At the PBEsol ΔSCF on r²SCAN+rVV10 geometries level, a Br atom (bonded to Si; one of 3 alike) of intact adsorbed SiBr4 on bare NiSi(010), in the setting Pnma, whose b is the shortest axis (coverage 0.89 per nm²) (remark: not checked against measurements; the thin slab distorts; the surface is metastable, as it has a lower form; at best metastable, as a reacted form is lower; a charge-transfer final state, so the main line may lie higher) shows a core-level Br 3d5/2 binding-energy shift (relative to Br bonded to Si in gaseous SiBr4, after adding the adsorbate-free surface's work function) of -1.34 eV.

According to HSE06 ΔSCF on r²SCAN+rVV10 geometries, a Br atom (bonded to Hf, and to Hf of the surface) of intact adsorbed HfBr4 on amorphous HfO2 with 6.7 OH per nm² (coverage 0.84 per nm²) (remark: not checked against measurements; one small patch, and a learned potential made the glass) has a core-level Br 3d5/2 binding-energy shift (relative to Br bonded to Hf in gaseous HfBr4) of -2.85 eV.

At the PBEsol ΔSCF on r²SCAN+rVV10 geometries level, a Br atom (in Br3Hf; bonded to Hf; accepting an H bond from O; Br-Hf 2.56 Å; one of 2 alike) of the adsorbed product of the step O-H* + HfBr4 → O-HfBr3* + HBr on hydroxylated alpha-phase Al2O3 (0001) with 15.3 × 10¹⁴ bridging OH groups per cm² (adsorbed at an areal density of 0.73/nm²) (remark: not checked against measurements; the product may have lower forms) shows a core-level Br 3d5/2 binding-energy shift (relative to Br bonded to Hf in gaseous HfBr4) of -3.08 eV.

At the PBEsol ΔSCF on r²SCAN+rVV10 geometries level, a Br atom (bonded to Ti of the surface; accepting an H bond from O) of reacted HBr (split into Br (on Ti) and H (on O)) on clean anatase TiO2(101) surface (adsorbed at an areal density of 0.86/nm²) (remark: not checked against measurements; other products may be lower) shows a core-level Br 3d5/2 binding-energy shift (relative to Br bonded to H in gaseous HBr) of -3.70 eV.

According to PBEsol ΔSCF on r²SCAN+rVV10 geometries, a Br atom (bonded to 2 Ir of the surface; one of 2 alike) of reacted SiBr4 (split into Br2Si (on Ir) and 2 × Br (on Ir)) on bare Ir(111) (coverage 0.98 per nm²) (remark: not checked against measurements; other products may be lower) has a core-level Br 3d5/2 binding-energy shift (relative to Br bonded to Si in gaseous SiBr4, after adding the adsorbate-free surface's work function) of -2.18 eV.

According to PBEsol ΔSCF on r²SCAN+rVV10 geometries, a Br atom (bonded to Hf, and to Ru of the surface) of intact adsorbed HfBr4 on (0001) face of ruthenium with 25% of its hcp hollows filled by oxygen in a 2×2 superstructure (adsorbed at an areal density of 0.99/nm²) (remark: not checked against measurements; partly dissociated, with a bond stretched by over 18%; a bond of the surface opens) has a core-level Br 3d5/2 binding-energy shift (relative to Br bonded to Hf in gaseous HfBr4, after adding the adsorbate-free surface's work function) of -1.81 eV.

According to r²SCAN ΔSCF on r²SCAN+rVV10 geometries, a Br atom (bonded to 2 Ru and Al of the surface) of reacted HBr (split into Br (on Al and Ru) and H (on Ru)) on clean RuAl(110) (adsorbed at an areal density of 1.00/nm²) (remark: not checked against measurements; other products may be lower) has a core-level Br 3d5/2 binding-energy shift (relative to Br bonded to H in gaseous HBr, after adding the adsorbate-free surface's work function) of -3.55 eV, an initial-state part of the Br 3d5/2 shift (relative to Br bonded to H in gaseous HBr, after adding the adsorbate-free surface's work function) of 0.46 eV and a final-state (screening) part of the Br 3d5/2 shift (relative to Br bonded to H in gaseous HBr, after adding the adsorbate-free surface's work function) of -4.01 eV.

At the PBEsol ΔSCF on r²SCAN+rVV10 geometries level, a Br atom (bonded to 2 Zn of the surface; accepting an H bond from O) of reacted HBr (split into Br (on Zn) and H (on O)) on hydroxylated wz-ZnO(0001) (5.6 μ-OH nm⁻²) (adsorbed at an areal density of 0.92/nm²) (remark: not checked against measurements; the slab has an unscreened polarization field; other products may be lower) shows a core-level Br 3d5/2 binding-energy shift (relative to Br bonded to H in gaseous HBr) of -5.01 eV.